Calculated properties

formula, symmetry, method, remark, "energy of mixing ΔE_mix (reference states: Ag2CO3 and Li2CO3, both in space group P21/m) [meV per atom]"
Ag1 C2 Li3 O6, "P1, No. 1", DFT (PBEsol), doubtful: the cell and its end members may not have kept one structure, 14.70